Simulation summary

r2SCAN+rVV10 gives Cs2RuI2F4 (C2/m) a net magnetic moment of 0.2 μB/atom. r2SCAN meta-GGA gives LaFeC2 (P4_1) a net magnetic moment of 0.0 μB/atom. r2SCAN meta-GGA predicts that Ra3Os2O9 (R-3m) has a net magnetic moment of 0.0 μB/atom. r2SCAN meta-GGA predicts that Co2Ni5Pt2 (C2/m) has a net magnetic moment of 0.9 μB/atom. r2SCAN meta-GGA predicts that MnHC2O3 (P2_1/c) has a net magnetic moment of 0.0 μB/atom. r2SCAN+U+rVV10 predicts that TlSnVBr6 (P312) has a net magnetic moment of 0.0 μB/atom. r2SCAN meta-GGA predicts that HfNbV (Imma) has a net magnetic moment of 0.0 μB/atom. r2SCAN+U gives CsTl2UCl6 (R3) a net magnetic moment of 0.3 μB/atom.